Computed values

Within RPBE, GB diffusion of Ni in the Σ5 (210)[001] symmetric tilt GB of fcc Ag (remark: the same calculation in r2SCAN missed its lab check) is found to have a vacancy-mediated migration barrier of substitutional Ni on Ag sites along [001], as an Ni–vacancy pair of 0.74 eV and a vacancy-mediated migration barrier of substitutional Ni on Ag sites along [12̄0], as an Ni–vacancy pair of 0.82 eV.